According to r²SCAN, an O atom (neighbours Zn at 2.09 Å (which has 5 O), Ga at 2.11 Å (5 O), In at 2.14 Å (5 O), In at 2.18 Å (5 O)) in amorphous form of InGaZnO4 (defect-free, quenched sample 2) (remark: not checked against measurements; a learned potential made the glass) has an initial-state O 1s binding energy relative to the average for oxygen in the defect-free film of -0.28 eV.